First-principles data

Task: estimate the RPBE on r2SCAN geometries result for Mg migration by the vacancy mechanism in CuAl2 [I4/mcm] (on Al's site, paired with a vacancy of Al, rich limits set by the pure elements or spontaneous vacancies, ignoring other compounds) (remark: the same calculation in r2SCAN missed its lab check; an upper bound; diffusion in real samples may be far faster).
Answer: activation energy of diffusion with equilibrium vacancies, Cu-rich 1.55 eV and activation energy of diffusion with equilibrium vacancies, Al-rich 1.77 eV

Task: estimate the RPBE on r2SCAN geometries result for vacancy-mediated migration of cobalt in RuAl [Pm-3m, #221] (replacing ruthenium, paired with a vacancy on the Ru sublattice, rich limits from elemental solids or vacancy formation energy falling to zero, secondary compounds ignored) (remark: the same calculation in r2SCAN missed its lab check; an upper bound; diffusion in real samples may be far faster).
Answer: activation energy of diffusion with equilibrium vacancies, Ru-rich 3.67 eV and activation energy of diffusion with equilibrium vacancies, Al-rich 2.41 eV

Task: estimate the RPBE on r2SCAN geometries result for vacancy-mediated migration of ruthenium in NiAl [Pm-3m, #221] (replacing nickel, paired with a vacancy on the Ni sublattice, rich limits from elemental solids or vacancy formation energy falling to zero, secondary compounds ignored) (remark: the same calculation in r2SCAN missed its lab check; diffusion in real samples may be far faster).
Answer: activation energy of diffusion with equilibrium vacancies, Ni-rich 4.19 eV and activation energy of diffusion with equilibrium vacancies, Al-rich 3.15 eV

Task: estimate the RPBE on r2SCAN geometries result for vacancy-mediated migration of ruthenium in MoP [P-6m2, #187] (replacing phosphorus, paired with a vacancy on the P sublattice, rich limits from elemental solids or vacancy formation energy falling to zero, secondary compounds ignored) (remark: the same calculation in r2SCAN missed its lab check; an upper bound; a lower path may be missing; diffusion in real samples may be far faster).
Answer: activation energy of diffusion with equilibrium vacancies, Mo-rich 2.51 eV and activation energy of diffusion with equilibrium vacancies, P-rich 3.77 eV

Task: estimate the r²SCAN result for vacancy-mediated migration of tungsten in Ti5Si3 [P6_3/mcm, #193] (replacing titanium, paired with a vacancy on the Ti sublattice, rich limits from elemental solids or vacancy formation energy falling to zero, secondary compounds ignored) (remark: this method missed its lab check; diffusion in real samples may be far faster).
Answer: activation energy of diffusion with equilibrium vacancies, Ti-rich 6.01 eV and activation energy of diffusion with equilibrium vacancies, Si-rich 4.71 eV

Q: What does r²SCAN give for vacancy-mediated migration of ruthenium in TaC [Fm-3m, #225] (replacing tantalum, paired with a vacancy on the Ta sublattice, rich limits from elemental solids or vacancy formation energy falling to zero, secondary compounds ignored) (remark: this method missed its lab check; diffusion in real samples may be far faster)?
A: The activation energy of diffusion with equilibrium vacancies, Ta-rich is 7.11 eV and the activation energy of diffusion with equilibrium vacancies, C-rich is 6.48 eV.

Task: estimate the RPBE on r2SCAN geometries result for vacancy-mediated migration of aluminum in HfN [Fm-3m, #225] (replacing hafnium, paired with a vacancy on the Hf sublattice, rich limits from elemental solids or vacancy formation energy falling to zero, secondary compounds ignored) (remark: the same calculation in r2SCAN missed its lab check; diffusion in real samples may be far faster).
Answer: activation energy of diffusion with equilibrium vacancies, Hf-rich 4.45 eV and activation energy of diffusion with equilibrium vacancies, N-rich 3.68 eV

Task: estimate the PBEsol on r2SCAN geometries result for vacancy-mediated migration of sodium in W [Im-3m, #229] (W-site substitutional–vacancy pair, vacancy also on the W site) (remark: the same calculation in r2SCAN missed its lab check on differences between solutes).
Answer: diffusion activation energy at the equilibrium vacancy concentration 4.89 eV and extrinsic diffusion activation energy (fixed vacancy concentration) 1.48 eV